Formula & Space group & System & Method & Remark & Result \\
\hline
LiYbAg$_2$SbP & No. 156 & m/n superlattice, m = 1, n = 1 & DFT (LDA) & - & average DOS within approximately ±0.4 eV of the Fermi level 0.163 states/eV per atom \\
Ti$_6$AlSn & No. 164 & m/n superlattice, m = 2, n = 2 & DFT (r2SCAN) & - & average DOS within approximately ±0.4 eV of the Fermi level 0.969 states/eV per atom \\
Y$_3$PSb$_2$ & No. 139 & - & hybrid DFT (HSE06) & - & average DOS within approximately ±0.4 eV of the Fermi level 0.096 states/eV per atom \\
CsTmO$_2$ & No. 166 & - & OFR2 & - & average DOS within approximately ±0.4 eV of the Fermi level 0.781 states/eV per atom; spin polarization near E$_F$ -99.95 %; maximum local spin moment 1.816 μB \\
Hf4Ni & I4/mmm & - & OFR2 & - & average DOS within approximately ±0.4 eV of the Fermi level 1.031 states/eV per atom \\
TlInSn$_2$Bi$_2$ & No. 6 & m/n superlattice, m = 2, n = 2 & optB86b-vdW & - & average DOS within approximately ±0.4 eV of the Fermi level 0.519 states/eV per atom \\
Ta3Nb3Zn2 & R32 & 1 + 1 superlattice & DFT (r2SCAN) & - & average DOS within approximately ±0.4 eV of the Fermi level 1.179 states/eV per atom \\
NbRuCo & No. 194 & - & DFT (PBEsol) & doubtful: the average over energy may be far from the value at the Fermi level itself, and can even change the other way & average DOS within approximately ±0.4 eV of the Fermi level 0.702 states/eV per atom \\
VWIr$_4$ & No. 10 & m/n superlattice, m = 1, n = 1 & DFT (PBEsol) & - & average DOS within approximately ±0.4 eV of the Fermi level 0.899 states/eV per atom \\
MnFeCo & No. 65 & m/n superlattice, m = 1, n = 1 & DFT (LDA) & - & average DOS within approximately ±0.4 eV of the Fermi level 1.396 states/eV per atom; spin polarization near E$_F$ 9.42 %; maximum local spin moment 2.393 μB \\
La$_2$FeIrPd$_2$Sb$_4$ & No. 11 & m/n superlattice, m = 2, n = 2 & mTASK & doubtful: the k-mesh, or the interpolation on it, may be too coarse & average DOS within approximately ±0.4 eV of the Fermi level 0.474 states/eV per atom \\
PdAuNiSn2 & P3m1 & - & LAK & - & average DOS within approximately ±0.4 eV of the Fermi level 0.350 states/eV per atom \\